Simulation summary

According to r2SCAN+rVV10, the P21/c monoclinic phase of Hf0.5Zr0.5O2 with Sc dopants at 18.8% of cation sites and charge-neutralizing O vacancies at 4.69% of sites (cell and ions relaxed to zero stress, single Hf13Zr13Sc6O61 SQS cell) has a mean static k value at fixed strain of 17.6, a minimum principal value of the static relative permittivity tensor at fixed strain of 15.6, an intermediate principal value of the clamped static dielectric tensor of 18.1 and a maximum principal value of the clamped static dielectric tensor (constant strain) of 19.2.

At the scalar-relativistic r2SCAN level, a pair of neutral V and Ga atoms in vacuum (lowest-lying state found, taken as positive with the positive pole at Ga) shows a net electric dipole at a pair distance of 0.25 Å of 0.14 D, a net electric dipole at a pair distance of 0.3 Å of -0.57 D, a net electric dipole at a pair distance of 0.35 Å of -2.03 D, a net electric dipole at a pair distance of 0.4 Å of -3.38 D, a net electric dipole at a pair distance of 0.45 Å of -3.86 D and a net electric dipole at a pair distance of 0.5 Å of -3.21 D.

At the r2SCAN+rVV10 level, the etch step (*Ge)(*Si)SiH2 + H(g) → (*Ge)SiH3 + *Si• (H• breaking the Si-Si back bond; once the site has reacted with 1 H2) on (2×1)-reconstructed Si0.5Ge0.5(100) surface with each dimer atom terminated by one hydrogen atom (at a site with one Si that starts bonded to H at 1.49, H at 1.49, Si at 2.35 and Ge at 2.39 Å, whose 2.35 Å bond breaks, 1.22 nm² cell) (remark: this method missed its lab check on barriers; for an etchant aimed at that atom, though a free one may go elsewhere; no saddle was found; one random arrangement of the alloy; semilocal DFT tends to lower or remove radicals' barriers) shows an activation energy relative to the start of the reaction path of 0.00 eV.

At the r2SCAN + Boltzmann transport with a constant mean free path level, B1 scandium monoselenide (relaxed using the r2SCAN functional) (remark: this method missed its lab check; the lattice has imaginary phonons at 295 K in one or more functionals) shows a normal Hall coefficient at 295 K (low field, negative for n-type conduction) of -2.00 ×10⁻¹⁰ m³/C.

At the r2SCAN+rVV10 level, individual W atom on free-standing graphene with a pore-6 defect (six atoms of one ring removed), its 6 edge atoms each decorated with a single H (remark: this method missed its lab check; a lower state that displaces an atom of the sheet isn't counted) shows a binding strength at the deepest site, measured from the isolated atom (positive if bound) of 1.37 eV, an adsorption energy at the most stable site relative to bulk W, negative if more stable than the bulk of 6.99 eV and an energy relative to an adatom on the pristine sheet at its deepest site of -0.78 eV.

At the r2SCAN+rVV10 level, the reaction Mg-O + H2O → Mg-OH + H-O of one molecule with one Mg-O bond in CaMgSi2O6 (amorphous) (3-bond average, typical sites) (remark: barely checked against measurements; a learned potential made the glass; probably about 0.2 eV too low, to judge by coupled cluster on molecules; the search is unsure in glasses with a metal; at some sites the attacked bond doesn't fully break) shows a transition state energy ETS (referenced to the free gas and pristine glass) of 0.78 eV.

At the r2SCAN level, Ag substituting for Ni at the Σ3 (112)[1-10] symmetric tilt grain boundary in CsCl-type NiAl (1.24 solute atoms per nm²) (remark: not checked against measurements) shows a most-stable-site segregation energy, bulk NiAl same-site reference, negative when bound of -0.35 eV.

At the r2SCAN level, an In atom (bonded to 6 O; 3.44 Å from the defect) at an O vacancy holding two H (charge 0; as two H on metals; the missing O was bonded to 2 In, 1 Ga and 1 Zn; nearest metals In at 1.8 Å, Ga at 2.1 Å, Zn at 2.4 Å, In at 2.4 Å and In at 3.4 Å) in amorphous mixed oxide of indium, gallium and zinc in the atomic proportions 2:3:1 (remark: not checked against measurements; a learned potential made the glass; with the core hole its sign may differ) shows an initial-state indium 1s core-electron binding energy minus its mean value in the film without defects of -0.26 eV and a ΔEB(In 1s, initial state) with respect to the same site in the defect-free cell of 0.13 eV.

At the harmonic transition-state theory on r2SCAN+rVV10//rev-vdW-DF2 level, the reaction Ta(CH3NCH2)(N(CH3)2)4* → Ta(N(CH3)2)4* + CH3NCH2* on Si-terminated TaSi2(10-12) (remark: the same calculation in rev-vdW-DF2 missed its lab check on barriers; an earlier saddle may be higher) shows a log10 k_fwd (s⁻¹) at 200 °C of 1.2, a log10 k_fwd (s⁻¹) at 300 °C of 3.2, a log10 k_fwd (s⁻¹) at 400 °C of 4.6 and a common logarithm of the rate constant of the back reaction in s⁻¹ per site, at 300 °C and unit coverages of -8.7.

According to r2SCAN+rVV10, the band of the torsion of CH3 bonded to Si (3 modes per cell) at the reacting site after the step O-H* + SiMe2(NMe2)2 → O-SiMe2(NMe2)* + HNMe2 on hydroxylated α-Al2O3(0001) slab bearing 15.3 bridging OH per square nanometer of surface (cell covering 1.4 square nanometres) (remark: not checked against measurements; the product may have lower forms; less sure, as it couples to atoms that were held) has a per-cell infrared absorption intensity for light polarized normal to the surface of 3.5 km/mol.

According to CCSD(T)//ωB97X-D3(BJ), the gas-phase dissociative ionization e⁻ + RuH(CO) → Ru(CO) + H⁺ + 2 e⁻ (remark: not checked against measurements) has an Eth (thermochemical, 0 K) of 16.48 eV.

At the RPBE//rev-vdW-DF2 level, the reaction cyclo[CH(SiCl3)CHCHCHCH]* → (Cp)* + SiCl3* on Ni/Si-terminated NiSi(010) (axes b < a < c) (remark: not checked against measurements) shows a reaction energy E_rxn, non-interacting separate adsorbates of -0.20 eV.

According to r2SCAN, an O atom (bonded to 1 In and 2 Ga; 3.36 Å from the defect) at an O vacancy (charge 0; the missing O was bonded to 3 In and 1 Ga; nearest metals In at 1.3 Å, Ga at 2.0 Å, In at 2.4 Å, In at 2.5 Å and Zn at 3.1 Å) in amorphous mixed oxide of indium, gallium and zinc in the atomic proportions 1:2:1 (remark: such values missed their lab check; a learned potential made the glass) has a ¹⁷O quadrupolar coupling constant C_Q of 5.06 MHz and a quadrupole asymmetry parameter η of 0.74.

At the PBE0-D3(BJ)//ωB97X-D3(BJ) level, the gas-phase dissociation RhCp(CO)(CNMe) → RhCp(CNMe) + CO (CNMe: methyl isocyanide) (remark: not checked against measurements; a ground state's spin is unsure) shows a ΔE_diss(0 K) of 2.50 eV.

At the RPBE//rev-vdW-DF2 level, bond scission in adsorbed CCHCHCHCHC to give 2 CHCHC* on Ru(10-15) shows a transition-state energy relative to the adsorbed reactant of 0.74 eV.

According to HISS, As on O's site in alpha-quartz SiO2 (P3221) (net spin 0 μB at charge +3 and 1 μB at charge +2) (remark: it has rearranged away from the named sites; an unsure charge correction; one vibration describes it poorly; a lower state was found; such barriers missed their lab check, and real ones can be far lower) has a classical activation energy for hole capture at charge +2, from the CC diagram of 0.00 eV and an activation barrier for capture of a hole at charge +2, Marcus model of 0.01 eV.

According to detailed balance with unit sticking on rev-vdW-DF2, AlH2Cl adsorbed on the Mo (110) facet (remark: this method missed its lab check on binding energies; some starts fell apart, so it may be short-lived) has a log10(kd/s⁻¹) for desorption at 200 °C of -15.7, a log10(kd/s⁻¹) for desorption at 300 °C of -10.1 and a log10(kd/s⁻¹) for desorption at 400 °C of -6.2.

According to r2SCAN, N on O's site in amorphous In2O3 (at an O site originally bonded to In at 2.09 Å, In at 2.10 Å, In at 2.17 Å) (remark: a learned potential made the glass; not checked against measurements, and a related check on crystals missed; a single hole may be bound too weakly; one site in one model; in a larger cell the conduction band may take its electrons) has a correlation energy U including structural relaxation of 1.36 eV.

At the r2SCAN with semicore states level, a Zn atom (bonded to 4 O at 1.92 to 2.07 Å) in low-density a-InGaZnO4 model with ρ = 4.75 g·cm⁻³ (melt-quench model no. 7, without defects) (remark: such values missed their lab check; a learned potential made the glass) shows an electric quadrupole interaction constant C_Q(⁶⁷Zn) of 46.4 MHz.

According to ωB97M-V//ωB97X-D3(BJ), the gas-phase dissociation InEt2Cl⁺ → InEtCl + C2H5⁺ (remark: not checked against measurements) has a dissociation energy at 0 K of 2.08 eV.

At the r2SCAN+rVV10 level, a pseudomorphic Al film on Au(100) (3 ML thick) shows a surface work function of 4.53 eV, a closest film–substrate contact to Au, first film layer of 2.71 Å, a Bader charge per atom in the first layer of 0.94 e and a magnitude of the topmost atomic layer's Hirshfeld magnetic moment per atom (spin only) of 0.00 Bohr magnetons.

At the rev-vdW-DF2//r2SCAN+rVV10 level, the reaction [C5H7O2]* + Ru(EtCp)2 → EtCp* + [C5H7O2]Ru(EtCp)* (Ru(EtCp)2 = bis(ethylcyclopentadienyl)ruthenium) at a full inhibitor layer of acetylacetone (enol) (bound by Hacac + OH* → C5H7O2* + H2O; 2.8 per nm²) on model native oxide of Cu: Cu2O(100), bridging OH coverage 5.6 per nm² (cell footprint 1.43 nm²) (remark: not checked against measurements) shows a final-state energy with products adsorbed, relative to reactants at infinite separation of 1.93 eV.

At the rev-vdW-DF2//r2SCAN+rVV10 level, the reaction Ru(EtCp)2 → Ru(EtCp)* + EtCp* (Ru(EtCp)2 = bis(ethylcyclopentadienyl)ruthenium) on bare W(110) (1.13 nm² cell) (remark: r2SCAN+rVV10 missed its lab check on barriers; a higher saddle may lie on the way; crowded by its periodic images) shows a TS energy relative to separated reactants of -2.89 eV.

According to r2SCAN, PtPb4 (P4/nbm, No. 125) (relaxed using the r2SCAN functional) has a ballistic-limit conductance per cross-sectional area, current crossing the (001) plane of 0.469 ×10¹⁵ S/m², a ballistic-limit conductance per cross-sectional area, current crossing the (100) plane of 0.448 ×10¹⁵ S/m², a ballistic-limit conductance per cross-sectional area, current crossing the (110) plane of 0.453 ×10¹⁵ S/m², a ballistic-limit conductance per cross-sectional area, current crossing the (101) plane of 0.483 ×10¹⁵ S/m² and a ballistic-limit conductance per cross-sectional area, current crossing the (111) plane of 0.479 ×10¹⁵ S/m².